| Crystal | Symmetry | Case | Method | Result |
|---|---|---|---|---|
| ZnCdTe2 | No. 115 | light: sun, lifetime: 1, gap: HSE06, bands: semilocal | a photovoltaic cell's simulation (drift-diffusion, with HSE06's gap and AMSET on r2SCAN's bands) | solar-to-electric conversion efficiency 19.2 %; open-circuit voltage under solar illumination 0.94 V; short-circuit current density Jsc normalized to solar irradiance 254 mA/W; J–V curve fill factor under solar irradiation 81 % |
| Bi8Ba21Br18 | No. 225 | (100)-oriented surface | r2SCAN meta-GGA | γ_surf 0.22 J m-2 |